formula; space group; method; result
SnMo2B2; I-4m2; r2SCAN; "D_calc 8.28 g cm⁻³; decomposition energy (negative if stable) 128 meV atom⁻¹; E_coh per atom 5.67 eV/atom; electronic density of states at the Fermi level N(EF) 0.41 per eV per atom"
MoGa7Ag8Te4S12; P1; r2SCAN; "D_calc 5.14 g cm⁻³; decomposition energy (negative if stable) 103 meV atom⁻¹; E_coh per atom 3.38 eV/atom"
Pa3TlO8; P-3m1; r2SCAN+rVV10; "D_calc 9.60 g cm⁻³; decomposition energy (negative if stable) -6 meV atom⁻¹; E_coh per atom 7.32 eV/atom"
Cd3Ag2Br8; R-3m; r2SCAN+rVV10; "D_calc 5.39 g cm⁻³; decomposition energy (negative if stable) 36 meV atom⁻¹; E_coh per atom 2.53 eV/atom"
ZnMnB2O6; R-3; r2SCAN+rVV10; "D_calc 4.58 g cm⁻³; E_coh per atom 5.75 eV/atom"
Hf3Ga2Be3O12; Ia-3d; r2SCAN; "D_calc 7.95 g cm⁻³; decomposition energy (negative if stable) 62 meV atom⁻¹; E_coh per atom 6.58 eV/atom"
Au11Cu2K3; C2/m; r2SCAN; "D_calc 12.13 g cm⁻³; decomposition energy (negative if stable) 10 meV atom⁻¹; E_coh per atom 3.23 eV/atom; electronic density of states at the Fermi level N(EF) 0.26 per eV per atom"
In13N8; R3m; r2SCAN+rVV10; "D_calc 6.95 g cm⁻³; decomposition energy (negative if stable) 33 meV atom⁻¹; E_coh per atom 3.55 eV/atom; electronic density of states at the Fermi level N(EF) 0.11 per eV per atom"
Y2LaCsF10; I4/mmm; r2SCAN+rVV10; "D_calc 5.09 g cm⁻³; decomposition energy (negative if stable) 10 meV atom⁻¹; E_coh per atom 5.95 eV/atom"
PtRhSe2ICl; P-1; rev-vdW-DF2; "D_calc 6.92 g cm⁻³; decomposition energy (negative if stable) 43 meV atom⁻¹; electronic density of states at the Fermi level N(EF) 0.21 per eV per atom"
NiTiScSi2; Pmmn; r2SCAN; "D_calc 4.63 g cm⁻³; decomposition energy (negative if stable) 87 meV atom⁻¹; E_coh per atom 5.32 eV/atom; electronic density of states at the Fermi level N(EF) 0.64 per eV per atom"
Pb4Ca2SrS7; P1; r2SCAN+rVV10; "D_calc 5.67 g cm⁻³; decomposition energy (negative if stable) 16 meV atom⁻¹; E_coh per atom 4.30 eV/atom"
Cs14O3Te2; R-3m; r2SCAN+rVV10; "D_calc 3.23 g cm⁻³; decomposition energy (negative if stable) 34 meV atom⁻¹; E_coh per atom 2.26 eV/atom; electronic density of states at the Fermi level N(EF) 0.10 per eV per atom"
RbSiF5; R3m; r2SCAN+rVV10; "D_calc 2.79 g cm⁻³; E_coh per atom 4.84 eV/atom"
Zr2Nb2Si4Sb2SeS; P4mm; r2SCAN; "D_calc 6.39 g cm⁻³; decomposition energy (negative if stable) 19 meV atom⁻¹; E_coh per atom 5.31 eV/atom; electronic density of states at the Fermi level N(EF) 0.16 per eV per atom"
CuSrSbS3; Pmn21; r2SCAN+rVV10; "D_calc 4.45 g cm⁻³; decomposition energy (negative if stable) 1 meV atom⁻¹; E_coh per atom 4.08 eV/atom"